First-principles data

When Ga1 Y1 (space group Cmcm) is calculated with DFT-LDA (remark: doubtful), the mean carrier speed at the Fermi energy is 2.603 10⁵ m/s.

We ran HISS on Nb2 Re1 S8 Zr1 (space group P3m1) (+1.6% biaxial strain in the (0001) plane, other dimensions held) and found that its net magnetic moment μ is 0.16 μB/atom.

We ran r2SCAN-L on N4 Ti4 Zr1 (space group I4/m) (-3% biaxial strain in the (001) plane) (remark: doubtful: the average over energy may be far from the value at the Fermi level itself, and can even change the other way) and found that its mean density of states in a window of roughly ±0.2 eV centred on EF is 0.505 states/eV per atom.

When MgCd3SeTe3 (space group P3m1) (+1.5% uniaxial strain along [11-20]) is calculated with PBEsol+D3(BJ), the total energy per atom referenced to zero strain is 0.702 meV per atom and the axial stress under uniaxial loading (tensile positive) is 0.522 GPa.

We ran HSE06 hybrid DFT on B3 Ca4 N6 Na1 (space group Im-3m) and found that its calculated electronic band gap is 3.14 eV.

When ordered BaMg₀.₅Cd₀.₅ZnSe₃ (space group C2/m) is calculated with DFT (PBEsol), the Debye temperature (elastic) is 186.1 K.

When Nb2WC2 (space group R3m) is calculated with PET-OMat-S (machine-learned potential), the shear modulus (VRH average) is 123.0 GPa, the E_Hill is 319.0 GPa, the elastic constant C11 is 445.6 GPa, the elastic constant C12 is 144.0 GPa, the elastic constant C13 is 189.8 GPa and the elastic constant C33 is 416.5 GPa.

We ran r2SCAN meta-GGA on Ba1 O6 P1 Rh1 (space group P312) and found that its average volume per atom is 13.4 Å3/atom.

When Zr2TiHfO8 (space group C222) is calculated with evGW0@r2SCAN, the calculated electronic band gap is 5.40 eV.

We ran DFT (PBEsol) on Ga2 Hf1 Mg1 O6 (space group R3) and found that its elastic constant C33 is 260.1 GPa, its elastic constant C44 is 70.22 GPa, its polycrystalline Poisson's ratio ν (Hill average) is 0.313, its polycrystalline longitudinal elastic wave velocity vl is 6.383 km s⁻¹, its isotropic aggregate VS is 3.328 km s⁻¹ and its Debye temperature (elastic) is 506.0 K.

We ran TASK on H2 Sc2 Se1 Te1 (space group P-6m2) and found that its electron band mass is 0.36 m₀.

We ran PBEsol+D3(BJ) on InGaAlAs3 (space group P3m1) (-3% uniaxial strain along [0001]) and found that its average volume per atom is 23.6 Å3/atom.

When ordered KC₂N₂I₀.₅Br₀.₅ (space group C2/m) is calculated with DFT (PBEsol) (remark: doubtful: the cell and its end members may not have kept one structure), the alloy formation enthalpy from the C2/m parent compounds KC₂N₂I and KC₂N₂Br is 0.793 meV per atom.

When Al2 Mo2 Ti1 (space group P4/mbm) is calculated with HSE06 hybrid DFT, the enthalpy of formation is -0.30 eV/atom.

When ordered AlP₀.₂₅As₀.₅Sb₀.₂₅ (space group Pmm2) is calculated with r2SCAN meta-GGA, the electron band mass is 0.29 m₀.

When WCo3In2 (space group P4/mmm) is calculated with DFT-LDA, the mean density of states in a window of roughly ±0.2 eV centred on EF is 0.928 states/eV per atom.